Crystal  Symmetry  Theory  Remark  Result
Sr4Sn4O11  Pm  r2SCAN with spin–orbit coupling  The undoped crystal's own electrons and holes change the coefficient by 10 μV/K or more up to 10¹⁹ per cm³ at 600 K and up to 10²⁰ at 900 K, and the second set's often at heavier doping and lower temperature too. Those values, of which some even have their sign reversed, hang on the gap, and on giving electrons and holes the same relaxation time. r2SCAN usually makes a gap too narrow. HSE06 gives these bands a gap of 0.64 eV  undoped carriers of each sign (300 K) 4.3e+16 per cm³; undoped carriers of each sign (600 K) 2.4e+18 per cm³; undoped carriers of each sign (900 K) 1.2e+19 per cm³
Ag2BeSnSe4  I-4  r2SCAN with spin–orbit coupling  The undoped crystal's own electrons and holes change the coefficient by 10 μV/K or more up to 10¹⁸ per cm³ at 900 K, and the second set's often at heavier doping and lower temperature too. Those values hang on the gap, and on giving electrons and holes the same relaxation time. r2SCAN usually makes a gap too narrow. HSE06 gives these bands a gap of 1.39 eV  undoped carriers of each sign (600 K) 6.1e+15 per cm³; undoped carriers of each sign (900 K) 2.4e+17 per cm³
RhAs2  P21/c  HSE06 with spin–orbit coupling  -  undoped carriers of each sign (600 K) 1.7e+17 per cm³; undoped carriers of each sign (900 K) 3.6e+18 per cm³
Nb2FePtSn2  I-42d  r2SCAN with spin–orbit coupling  The undoped crystal's own electrons and holes change the coefficient by 10 μV/K or more up to 10¹⁸ per cm³ at 600 K and up to 10¹⁹ at 900 K, and the second set's often at heavier doping and lower temperature too. Those values, of which some even have their sign reversed, hang on the gap, and on giving electrons and holes the same relaxation time. HSE06 gives these bands a gap of 1.08 eV  undoped carriers of each sign (600 K) 2.3e+17 per cm³; undoped carriers of each sign (900 K) 4.4e+18 per cm³
SrCuInS3  P21/m  r2SCAN with spin–orbit coupling  The undoped crystal's own electrons and holes change the coefficient by 10 μV/K or more up to 10¹⁸ per cm³ at 900 K, and the second set's often at heavier doping and lower temperature too. Those values hang on the gap, and on giving electrons and holes the same relaxation time. r2SCAN usually makes a gap too narrow. HSE06 gives these bands a gap of 1.67 eV  undoped carriers of each sign (600 K) 7.9e+15 per cm³; undoped carriers of each sign (900 K) 4.1e+17 per cm³
BaGaAsO  P63mc  r2SCAN with spin–orbit coupling  -  undoped carriers of each sign (600 K) 1.3e+14 per cm³; undoped carriers of each sign (900 K) 1.6e+16 per cm³
Ga2Se5  C2/m  r2SCAN with spin–orbit coupling  -  undoped carriers of each sign (900 K) 1.7e+16 per cm³
BaGe  Cmcm  HSE06 with spin–orbit coupling  -  undoped carriers of each sign (300 K) 2.9e+20 per cm³; undoped carriers of each sign (600 K) 3.4e+20 per cm³; undoped carriers of each sign (900 K) 4.1e+20 per cm³